Simulation summary

Formula; Space group; Case; Theory; Remark; Result; measured
Al5P3Sb2; R3m; -4.5% biaxial strain parallel to (10-10), zero out-of-plane strain; r²SCAN; -; "mean NN distance 2.372 Å; minimum first-shell coordination distance d_min of P 2.293 Å; longest P–neighbour distance in the first coordination sphere 2.399 Å"; -
AlAu2AsS4; P1; -; MACE-MPA-0+D3(BJ) (machine-learned potential); -; bulk elastic modulus 24 GPa; -
Pt3Ti2ZrSi3; P3m1; -1% equibiaxial strain in (0001); r²SCAN; without LO-TO splitting; highest Γ-point phonon frequency 334 cm^-1; -
Rb2YScSe4; P2/m; +1.2% uniaxial strain along [001]; r²SCAN; -; "strain energy per atom 0.825 meV per atom; applied uniaxial stress (σ > 0 for tension) 0.749 GPa"; -
AgCd2Y3; P4/mmm; -; r²SCAN; -; "mass per unit volume 6.547 g/cm^3; mean NN distance 3.186 Å; lattice parameter a 3.684 Å; unit cell dimension c 11.20 Å; avg. NN distance at the Cd site (8 neighbors) 3.230 Å"; -
blue gold (In2Au); -; uniaxial strain ∥ [110]: +0.75%; HSE06; -; theoretical VBM–CBM gap 0.00 eV; unstrained In2Au (Fm-3m): band gap 0 eV (a metal, no gap)
Li9NS3; Pm-3m; -; PBEsol; -; "lowest zone-center optical phonon frequency (negative if imaginary) 179.0 cm^-1; directionally averaged lattice thermal conductivity κ_L at 300 K 3.778 W/(m K); Tr(κ_L)/3 at 300 K with zero isotopic mass variance 3.801 W/(m K)"; -
CaInN; P4/nmm; -; LDA; -; heat of formation -0.81 eV per atom; -